Simulation summary

Calculations on orthorhombic Sb1 Sc1 Te3 in Pnma, orthorhombic with r2SCAN+rVV10 yield a net spin moment of 0.00 μB per atom.
Calculations on monoclinic Ag1 Al3 Y3 in C2/m, monoclinic with r2SCAN yield a net spin moment of 0.08 μB per atom.
Calculations on orthorhombic In1 Sr1 in Fdd2, orthorhombic with r2SCAN yield a net spin moment of 0.00 μB per atom.
Calculations on orthorhombic As1 Ge1 P1 Zn1 in I2_12_12_1, orthorhombic with HSE06+D3 yield a net spin moment of 0.00 μB per atom.
With r2SCAN, we obtain for orthorhombic Ag1 Sb1 Se1 in Pnma, orthorhombic a net spin moment of 0.00 μB per atom.
Calculations on monoclinic Al3 Au7 Ca2 in P2/m, monoclinic with r2SCAN yield a net spin moment of 0.00 μB per atom.
Calculations on cubic Bi12 O20 Sb1 in I23, cubic with r2SCAN yield a net spin moment of 0.00 μB per atom.
With r2SCAN, we obtain for tetragonal Ag1 Ga2 Li1 Te4 in I-4, tetragonal a net spin moment of 0.00 μB per atom.
Calculations on orthorhombic Ba1 Si1 in Cmcm, orthorhombic with optB86b-vdW yield a net spin moment of 0.00 μB per atom.
Calculations on monoclinic Ca1 Pd1 Sr3 in Cm, monoclinic with r2SCAN yield a net spin moment of 0.00 μB per atom.
Calculations on hexagonal Dy1 Mg1 Pd1 in P-62m, hexagonal with r2SCAN (remark: 4f moments left out) yield a net spin moment of 0.00 μB per atom.
Calculations on orthorhombic La3 Li4 Sb4 in Immm, orthorhombic with r2SCAN+rVV10 yield a net spin moment of 0.00 μB per atom.
With PBEsol, we obtain for Cr2Ru in I4/mmm a net spin moment of 0.00 μB per atom.
With r2SCAN, we obtain for trigonal C2 Sb2 Ti3 V1 in P3m1, trigonal a net spin moment of 0.00 μB per atom.
With r2SCAN, we obtain for hexagonal Cu1 Ga1 Mn1 in P6_3/mmc, hexagonal a net spin moment of 0.00 μB per atom.
With r2SCAN, we obtain for rhombohedral Al1 B2 O6 Sb1 in R-3, rhombohedral a net spin moment of 0.00 μB per atom.
With r2SCANh, we obtain for InAl2P3 in Cc a net spin moment of 0.00 μB per atom.
With rev-vdW-DF2, we obtain for monoclinic Hf1 S5 Se1 Zr1 in Pm, monoclinic a net spin moment of 0.00 μB per atom.
Calculations on orthorhombic Si6 Sr1 in Cmcm, orthorhombic with r2SCAN yield a net spin moment of 0.00 μB per atom.
Calculations on tetragonal Ga2 Pb1 Te1 in I-42d, tetragonal with r2SCAN+rVV10 yield a net spin moment of 0.00 μB per atom.
With r2SCAN+rVV10, we obtain for monoclinic Mo1 S8 Ta3 in Cm, monoclinic a net spin moment of 0.00 μB per atom.
With r2SCAN, we obtain for orthorhombic Al1 C4 Nb6 in Cmcm, orthorhombic a net spin moment of 0.00 μB per atom.
Calculations on tetragonal ordered ZnSe0.5S0.5 in P-4m2, tetragonal with HSE06 yield a net spin moment of 0.00 μB per atom.
Calculations on orthorhombic B2 Co1 Ta1 in Pnma, orthorhombic with r2SCAN yield a net spin moment of 0.00 μB per atom.
With r2SCAN+rVV10, we obtain for rhombohedral Ba2 Ce1 O6 Pb1 in R-3, rhombohedral a net spin moment of 0.00 μB per atom.
With r2SCAN+U, we obtain for monoclinic Ba3 Mn2 O9 Ru1 in C2/m, monoclinic a net spin moment of 0.00 μB per atom.
Calculations on tetragonal In1 O6 Sr2 Ta1 in I4/m, tetragonal with r2SCAN yield a net spin moment of 0.00 μB per atom.
Calculations on orthorhombic Ga1 O4 Sb1 in Cmmm, orthorhombic with r2SCANh yield a net spin moment of 0.00 μB per atom.
With r2SCAN, we obtain for orthorhombic Mo1 Rh1 Si1 in Pnma, orthorhombic (remark: the magnetic order is undecided) a net spin moment of 0.00 μB per atom.
With r2SCANh, we obtain for pseudobrookite CoTi2O5 a net spin moment of 0.00 μB per atom.
With HSE06, we obtain for tetragonal Cd1 Mg2 O4 Zn1 in I-42m, tetragonal a net spin moment of 0.00 μB per atom.
Calculations on monoclinic Ho5 S5 Si1 in C2/m, monoclinic with r2SCAN (remark: 4f moments left out) yield a net spin moment of 0.00 μB per atom.